Task: estimate the r2SCAN+SOC result for the (110) surface of CaLaCuGa [F-43m] (12.8 Å film).
Answer: density of states within about 0.2 eV of the Fermi energy 0.686 states/eV per atom

Task: estimate the r2SCAN+rVV10 result for the (100) surface plane of Al3AsSb2 [No. 119] (slab thickness = 6.4 Å).
Answer: specific surface energy 0.84 J m⁻²